cubic O6 Pb2 Sb1 Sc1 (Fm-3m) / r²SCAN (remark: without LO-TO splitting) / highest zone-center phonon frequency: 802 cm⁻¹
9R-ZnS (R3m) / GGA-PBEsol / elastic constant C33: 147.8 GPa / elastic constant C44: 29.38 GPa
rhombohedral B3 Ga3 Sc1 (R3m) / GGA-PBEsol / formation energy: 0.28 eV per atom
cubic ordered MgTe0.25Se0.75 (P-43m) / PBEsol+D3 (remark: without LO-TO splitting) / highest zone-center phonon frequency: 333 cm⁻¹
cubic Ba2 O6 Ti1 Zr1 (Fm-3m) / BLYP / formation energy: -3.52 eV per atom
cubic Sr2ZnMoO6, -3% (110) biaxial strain, out-of-plane dimension fixed / GGA-PBE / mean distance to the nearest neighbour: 2.080 Å / shortest distance from O to its first shell of neighbours: 1.892 Å / longest distance from O to its first shell of neighbours: 2.044 Å
orthorhombic As1 Fe8 Gd1 P4 (Pmmn) / PBE+U / largest spin moment on one atom: 6.930 μB
orthorhombic Al2 In1 P3 (Imm2) / r²SCAN / calculated band gap: 1.85 eV
monoclinic ordered Cd0.75Zn0.25Se (Cm), (010) in-plane biaxial strain of -2% / SevenNet-0 (machine-learned potential) / energy relative to the unstrained cell: 4.405 meV/atom / mean in-plane stress, positive in tension: -1.210 GPa
AgTaO3 (R-3c) / GGA-PBEsol / elastic Debye temperature: 406.3 K
trigonal Cd2 Mg1 O6 Zn3 (P3m1) / PET-OMat-S (machine-learned potential) / volume: 13.8 Å³ per atom
Al1 N1, two-dimensional crystal / HSE06@PBE / electron affinity: 2.14 eV